Computed values

NbNiSi [F-43m], (110) surface, 6.0 Å film by GGA-PBE => work function 4.50 eV
Ag₃Zn(010) [#12], thickness t = 5.7 Å by LDA => work function 4.72 eV
ordered GaP₀.₅Sb₀.₅(112̄0) [#160], thickness t = 6.1 Å by GGA-PBE => work function 4.87 eV
CoPtSi₂(010) [#26], thickness t = 17.7 Å by GGA-PBEsol => work function 4.79 eV
Li₂Pt₃B(001) [#212], thickness t = 6.8 Å by r2SCAN+rVV10 => work function 4.59 eV
ordered Hf₀.₅Zr₀.₅(112̄0) [#187], thickness t = 6.3 Å by GGA-PBE => work function 3.10 eV
ZrTiSi4 [Amm2], (010) surface, 7.2 Å film by LDA => work function 4.29 eV
Hf2PtNiSn2 [R3m], (11-20) surface, 6.6 Å film by PW91 => work function 4.12 eV
h-ZrRuP [P-62m], (10-10) surface, 22.2 Å film by GGA-PBE => work function 3.55 eV
rhombohedral Bi [R-3m], (0001) surface, 7.8 Å film by GGA-PBEsol => work function 4.17 eV; vs experimental value: Bi (R-3m): work function 4.4 eV (average of many determinations)
PtNiSi2 [Pmn21], (010) surface, 16.2 Å film by GGA-PBE => work function 4.87 eV
MoSnSi(0001) [#153], thickness t = 4.7 Å by HSE03 => work function 4.31 eV